First-principles data

monoclinic Pt2Te3 in C2/m was studied in TM, where its N(E) within ~0.4 eV of E_F equals 0.341 states/eV per atom.
Within DFT (r2SCAN), silicon at the indium position (Si_In) (site 1 of 7) in monoclinic In7N3P3As in Cm (dopant: Si, 14.3%) is found to have a N(E) within ~0.4 eV of E_F of 0.159 states/eV per atom.
Within hybrid DFT (HSE06), a neutral O interstitial in HgSb2 in P-3m1 (27-atom cell) is found to have a N(E) within ~0.4 eV of E_F of 0.246 states/eV per atom.
A 2D sheet of monoclinic Ta2CrS5Se in Cm (number of layers: 2) was studied in HISS (remark: doubtful), where its WF equals 5.9 eV.
monoclinic Mg2YSi2 in P2/m was studied in DFT-PBEsol, where its N(E) within ~0.4 eV of E_F equals 0.343 states/eV per atom.
A (110)-cut slab of Rh8Pt (slab thickness ca. 11 Å, Miller indices {100} in the underlying cubic lattice, Au substitution at the outermost Rh positions) was studied in hybrid DFT (HSE06), where its WF equals 5.2 eV.
Within hybrid DFT (HSE06), Hg2MgZnSe4 in I-4 is found to have a hole eff. mass (directional harmonic avg.) of 0.334 m_0 and an E_mix (ref. HgZnSe2 and HgMgSe2, both I-42d) of 1.747 meV per atom.
Within DFT-PBEsol, a (110) slab of cubic CaZn in Pm-3m (slab thickness = 10.2 Å) is found to have a WF of 3.1 eV.
trigonal Ge2Bi2Se5 in P-3m1 was studied in DFT (LDA) (remark: doubtful: it includes the strain energy of another functional's geometry), where its enthalpy of formation equals -0.3 eV per atom.
Within DFT (r2SCAN), Pt10GeSi4 in P-1 is found to have an a-axis lattice constant of 4.114 Å, a unit-cell parameter b of 5.583 Å and a c of 10.69 Å.
A neutral H interstitial in TaCo6Al in P-6m2 (24-atom cell) was studied in DFT (r2SCAN), where its N(E) within ~0.4 eV of E_F equals 0.884 states/eV per atom, its degree of spin polarisation around E_F equals -66.39 %, its net magnetic moment of the simulation cell (spin only) equals 18.7 μB and its largest on-site spin moment equals 1.365 μB.
Within DFT-PBEsol, a (11-20) slab of trigonal Au3In3BiSb2 in P3m1 (slab thickness = 6.9 Å) is found to have an E_surf of 0.5 J m⁻².